DFT results

crystal	system	method	remark	relaxation energy in charge state +5, from the equilibrium geometry of charge state +4 [eV]	mean number of phonons emitted (Huang–Rhys factor) on relaxing in charge state +5 from the charge +4 geometry	effective harmonic phonon energy of the q = +5 potential energy curve in the +5/+4 configuration coordinate diagram [meV]	relaxation energy in charge state +4, from the equilibrium geometry of charge state +5 [eV]	mean number of phonons emitted (Huang–Rhys factor) on relaxing in charge state +4 from the charge +5 geometry	effective harmonic phonon energy of the q = +4 potential energy curve in the +5/+4 configuration coordinate diagram [meV]
ferroelectric orthorhombic hafnium oxide	substitutional C impurity at the O site, O site surrounded by 4 Hf atoms averaging 2.18 Å away, m_tot(q = +5) = 1 μB, m_tot(q = +4) = 0 μB	r2SCAN	it has rearranged away from the named sites; one charge is never the lowest (negative U); an unsure charge correction; a lower structure may be missing; such values missed their lab check	1.39	32	39	1.59	34	43